First-principles data

## Li2ScMnS4 (space group P2/m), neutral S-site vacancy (VS) (next to 3 Li, 2 Mn and 1 Sc), vs. pure elements, 32 atoms/cell
DFT (r2SCAN) results
formation energy: 1.17 eV

## CuAlF6 (space group R-3), neutral interstitial H atom (H_i), vs. pure elements, 32 atoms/cell
BLYP results
formation energy: -2.06 eV

## β-Ni2P2O7, neutral O-site vacancy (VO) (site 2 of 3), vs. pure elements, 33 atoms/cell
r²SCAN+rVV10 results
remark: not the ground state; doubtful: it includes the strain energy of another functional's geometry
formation energy: 4.84 eV

## NaIrPb2O6 (space group R3), neutral H interstitial, 40-atom cell, from the pure elements
rMS-RPBEl results
remark: doubtful: it includes the strain energy of another functional's geometry
formation energy: -0.40 eV

## Sr2Cu4GaSn3 (space group P-4m2), neutral Cu vacancy (site 1 of 3), 30-atom cell, from the pure elements
r²SCAN+SOC results
formation energy: 0.53 eV

## Pd7Cu (space group Fm-3m), neutral Pd-site vacancy (VPd) (next to 2 Cu and 10 Pd), Pd-rich case, periodic cell with 32 atoms
DFT (r2SCAN) results
remark: doubtful
formation energy: 1.27 eV

## In3Al3P4Sb2 (space group P1), neutral In-on-Sb antisite (next to 1 Al and 3 In), 24-atom cell, from the pure elements
rev-vdW-DF2 results
remark: doubtful: it includes the strain energy of another functional's geometry
formation energy: 1.38 eV

## Y2HfRh2 (space group P4/mbm), neutral Rh-site vacancy (VRh), vs. pure elements, 30 atoms/cell
DFT (r2SCAN) results
formation energy: 2.44 eV

## La2Pd3RuGe4 (space group P-4m2), neutral Ge-site vacancy (VGe) (site 1 of 3), vs. pure elements, 30 atoms/cell
optB88-vdW results
remark: doubtful: it includes the strain energy of another functional's geometry
formation energy: 0.80 eV

## Pd5CuSe8 (space group I-4m2), neutral Pd-site vacancy (VPd) (6-fold site), vs. pure elements, 28 atoms/cell
r²SCAN+D3(BJ)-ATM results
remark: doubtful: it includes the strain energy of another functional's geometry
formation energy: 2.16 eV

## Sc2GeSe (space group R-3m), neutral B interstitial, 28-atom cell, from the pure elements
DFT (r2SCAN) results
formation energy: 1.02 eV

## Nb2CN (space group P-6m2), neutral C-site vacancy (VC) (site 2 of 2), vs. pure elements, 48 atoms/cell
hybrid DFT (HSE06) results
remark: doubtful: it includes the strain energy of another functional's geometry
formation energy: 0.54 eV

## NbW4S8Se2 (space group Cm), neutral W vacancy (next to 4 S and 2 Se), 30-atom cell, from the pure elements
rVV10 results
formation energy: 4.91 eV

## Sr2RuRhO6 (space group R-3), neutral O vacancy, 30-atom cell, from the pure elements
DFT (r2SCAN) results
formation energy: 3.30 eV

## Sr3Mg2Au4Ga2 (space group P-3m1), neutral Sr vacancy (next to 6 Au, 3 Ga and 3 Mg), 44-atom cell, from the pure elements
optB88-vdW results
remark: doubtful: it includes the strain energy of another functional's geometry
formation energy: 2.56 eV

## Sn2Ge5Si9 (space group P1), neutral Si vacancy (site 4 of 9), 32-atom cell, from the pure elements
DFT (PBEsol) results
formation energy: 1.40 eV

## IrCo7 (space group Fm-3m), neutral Ir-on-Co antisite (next to 12 Co), 32-atom cell, Ir-rich
MACE-MPA-0 (machine-learned potential) results
formation energy: 0.19 eV

## Co5Ga3 (space group Cmmm), neutral Co-site vacancy (VCo) (site 2 of 3), Co-rich case, periodic cell with 32 atoms
DFT (r2SCAN) results
formation energy: 0.63 eV

## AcScTeO6 (space group P312), neutral Li interstitial, 27-atom cell, from the pure elements
mBEEF results
remark: doubtful: it includes the strain energy of another functional's geometry
formation energy: -0.62 eV

## K2PdF3Cl (space group Amm2), neutral Cl-site vacancy (VCl), vs. pure elements, 28 atoms/cell
hybrid DFT (HSE06) results
remark: doubtful: it includes the strain energy of another functional's geometry
formation energy: 2.02 eV

## Mo2Re2S5Te3 (space group Pm), neutral Re-site vacancy (VRe) (4-fold site), vs. pure elements, 48 atoms/cell
DFT (LDA) results
remark: doubtful: it includes the strain energy of another functional's geometry
formation energy: 1.60 eV

## HfNbRh6 (space group P4/mmm), neutral Rh-site vacancy (VRh) (site 2 of 2), vs. pure elements, 32 atoms/cell
PET-MAD-S 1.6 (machine-learned potential) results
formation energy: 2.49 eV

## Cs2Tl3Br5 (space group C2/m), neutral Tl-site vacancy (VTl) (6-fold site), vs. pure elements, 30 atoms/cell
hybrid DFT (HSE06) results
remark: doubtful: it includes the strain energy of another functional's geometry
formation energy: 2.53 eV

## Ga3AlP3Sb (space group R3m), neutral P-site vacancy (VP) (next to 4 Ga), vs. pure elements, 32 atoms/cell
SevenNet-l3i5 (machine-learned potential) results
formation energy: 1.73 eV

## In3Al3N4P2 (space group P1), neutral N-site vacancy (VN) (next to 1 Al), vs. pure elements, 24 atoms/cell
DFT (PBEsol) results
formation energy: 2.22 eV

## Ga5AlP2As4 (space group P3m1), neutral P-site vacancy (VP) (site 1 of 2), vs. pure elements, 36 atoms/cell
DFT (PBEsol) results
formation energy: 3.28 eV

## ordered Ge0.8Si0.2 (space group I41/amd), neutral Si-site vacancy (VSi), Si-rich case, periodic cell with 50 atoms
DFT (PBEsol) results
remark: doubtful
formation energy: 2.51 eV

## LaIrCoP2 (space group I-4m2), neutral Ir-on-La antisite, 25-atom cell, from the pure elements
vdW-DF results
remark: doubtful: it includes the strain energy of another functional's geometry
formation energy: 3.89 eV

## TiTaMo4 (space group Cmmm), neutral Mo-site vacancy (VMo) (site 2 of 2), vs. pure elements, 36 atoms/cell
hybrid DFT (HSE06) results
remark: doubtful: it includes the strain energy of another functional's geometry
formation energy: 4.19 eV

## Bi2Sb2Se3Te3, neutral Sb-on-Te antisite defect (SbTe) (3-fold site) in a sheet, vs. pure elements, 20 atoms/cell
DFT (LDA) results
remark: doubtful: it includes the strain energy of another functional's geometry
formation energy: 1.48 eV

## LiAgAl2Se4 (space group I-4), neutral Al-site vacancy (VAl) (site 2 of 2), vs. pure elements, 32 atoms/cell
r²SCAN+D4 results
formation energy: 5.53 eV

## PdAu3Cu2In3 (space group P-62m), neutral interstitial N atom (N_i), vs. pure elements, 27 atoms/cell
DFT (PBEsol) results
formation energy: 2.21 eV